When a (10$\bar{1}$1)-oriented surface of NiRh$_{4}$Si$_{2}$ (No. 166) (10.3 Å film) is calculated with r2SCAN+rVV10 (remark: doubtful: it includes the strain energy of another functional's geometry), the surface energy σ is 2.49 J m-2.
We ran HSE06 on a (010)-oriented surface of vanadium(IV) oxide (VO$_{2}$) (No. 2) (10.0 Å film) (remark: doubtful: it includes the strain energy of another functional's geometry) and found that its surface energy σ is 0.47 J m-2.
We ran r2SCAN on a (100)-oriented surface of IrSrSi (No. 129) (10.2 Å film) and found that its surface energy σ is 1.19 J m-2.
When the (110) surface of Y5CuGa4 (P4/mmm) (9.8 Å film) is calculated with PET-OMAD-S (machine-learned potential), the surface energy σ is 1.03 J m-2.